Simulation summary

HSE12s run on Sc3PtZn3Si2 (No. 189), (10-10) face, 16.9 Å film (remark: doubtful: it includes the strain energy of another functional's geometry) finished: surface energy = 1.65 J/m^2
rev-vdW-DF2 run on Hf2GaC (No. 166), (11-20) face, 9.8 Å film (remark: doubtful: it includes the strain energy of another functional's geometry) finished: surface energy = 2.68 J/m^2
r2SCAN run on Cd5SeTe4 (No. 44), (100) face, 9.1 Å film finished: surface energy = 0.27 J/m^2
PBEsol run on Au5Ag2In3 (C2/c), (001) surface, 7.7 Å film finished: surface energy = 0.89 J/m^2
HSE06 run on Co2NiAl3 (No. 156), (11-20) face, 8.1 Å film (remark: doubtful: it includes the strain energy of another functional's geometry) finished: surface energy = 1.47 J/m^2
PET-OMat-S (machine-learned potential) run on TiNbMoCo (Imm2), (010) surface, 4.3 Å film finished: surface energy = 1.83 J/m^2
PBEsol run on MnFe2PdNi2 (P4mm), (110) surface, 7.4 Å film finished: surface energy = 2.19 J/m^2
PBEsol run on La5FeAg2 (No. 55), (010) face, 18.3 Å film finished: surface energy = 0.78 J/m^2